Computed values

Within PET-MAD-S 1.6 (machine-learned potential), tetragonal CdZnZrY (space group I4/mmm, #139) is found to have a transverse speed of sound in a polycrystal of 1.593 km/s and an elastic Debye temperature of 191.0 K.
monoclinic Rh2Zn2InScO8 (space group C2/m, #12) was studied in MACE-MPA-0 (machine-learned potential), where its transverse speed of sound in a polycrystal equals 2.812 km/s and its elastic Debye temperature equals 410.6 K.
tetragonal SnZrO4 (space group I41md, #109) was studied in PBEsol, where its transverse speed of sound in a polycrystal equals 3.819 km/s and its elastic Debye temperature equals 547.4 K.
rhombohedral FeMn3Hf2 (space group R-3m, #166) was studied in PBEsol, where its transverse speed of sound in a polycrystal equals 2.532 km/s and its elastic Debye temperature equals 355.0 K.
Within PET-OMat-S (machine-learned potential), Nb2NiPt3 (space group C2) is found to have a transverse speed of sound in a polycrystal of 2.571 km/s and an elastic Debye temperature of 343.3 K.
Within MACE-MPA-0 (machine-learned potential), monoclinic Bi2ScYO8 (space group P2, #3) is found to have a transverse speed of sound in a polycrystal of 2.722 km/s and an elastic Debye temperature of 376.9 K.
monoclinic ZnMgCa4O6 (space group C2/m, #12) was studied in HSE06, where its transverse speed of sound in a polycrystal equals 4.095 km/s and its elastic Debye temperature equals 589.2 K.
LaScIn2N4 (space group C2/m) was studied in PBEsol, where its transverse speed of sound in a polycrystal equals 2.902 km/s and its elastic Debye temperature equals 404.3 K.
Within HSE06, orthorhombic ordered Sr2Zn0.5Cd0.5 (space group Cmmm, #65) is found to have a transverse speed of sound in a polycrystal of 1.733 km/s and an elastic Debye temperature of 167.2 K.
tetragonal ordered GaP0.6Sb0.4 (space group I-4m2, #119) was studied in PBEsol, where its transverse speed of sound in a polycrystal equals 2.897 km/s and its elastic Debye temperature equals 335.7 K.
Within PBEsol, BeZn3S2Se2 (space group Pm) is found to have a transverse speed of sound in a polycrystal of 2.758 km/s and an elastic Debye temperature of 341.2 K.
KLi2SbSe2S2 (space group Fmm2) was studied in PET-OMat-S (machine-learned potential), where its transverse speed of sound in a polycrystal equals 1.852 km/s and its elastic Debye temperature equals 205.8 K.
Ag2HgGeTeS3 (space group Cm) was studied in MACE-MPA-0 (machine-learned potential), where its transverse speed of sound in a polycrystal equals 1.434 km/s and its elastic Debye temperature equals 162.1 K.
Within HSE06, tetragonal HgBe2MgTe4 (space group P-42m, #111) is found to have a transverse speed of sound in a polycrystal of 2.055 km/s and an elastic Debye temperature of 225.0 K.
monoclinic Ga4CdZnO8 (space group C2/m, #12) was studied in MACE-MPA-0 (machine-learned potential), where its transverse speed of sound in a polycrystal equals 3.300 km/s and its elastic Debye temperature equals 490.5 K.
monoclinic Ga2Li2Se3S (space group C2, #5) was studied in SevenNet-l3i5+D3(BJ) (machine-learned potential), where its transverse speed of sound in a polycrystal equals 2.019 km/s and its elastic Debye temperature equals 240.8 K.
Within PET-MAD-S 1.6 (machine-learned potential), tetragonal HfAgCuMgTe4 (space group I-4, #82) is found to have a transverse speed of sound in a polycrystal of 1.301 km/s and an elastic Debye temperature of 138.8 K.
monoclinic RbPBr6 (space group C2/m, #12) was studied in r2SCAN, where its transverse speed of sound in a polycrystal equals 1.009 km/s and its elastic Debye temperature equals 103.2 K.
orthorhombic ScPO4 (space group Cmmm, #65) was studied in PBEsol, where its transverse speed of sound in a polycrystal equals 5.588 km/s and its elastic Debye temperature equals 873.0 K.
Within SevenNet-l3i5 (machine-learned potential), monoclinic ZnCd4MgO6 (space group Pm, #6) is found to have a transverse speed of sound in a polycrystal of 1.977 km/s and an elastic Debye temperature of 250.4 K.
Within PET-OMat-S (machine-learned potential), monoclinic CdAg2SiSe2S2 (space group Pc, #7) is found to have a transverse speed of sound in a polycrystal of 1.778 km/s and an elastic Debye temperature of 205.0 K.
Within MACE-MPA-0 (machine-learned potential), rhombohedral PtPd2Te3Se3 (space group R3, #146) is found to have a transverse speed of sound in a polycrystal of 1.587 km/s and an elastic Debye temperature of 185.3 K.
monoclinic BiCaSbF8 (space group Cm, #8) was studied in rVV10, where its transverse speed of sound in a polycrystal equals 1.846 km/s and its elastic Debye temperature equals 247.0 K.
monoclinic ordered PbSi0.5Ge2.5 (space group Cm, #8) was studied in PET-OMAD-S (machine-learned potential), where its transverse speed of sound in a polycrystal equals 1.889 km/s and its elastic Debye temperature equals 210.9 K.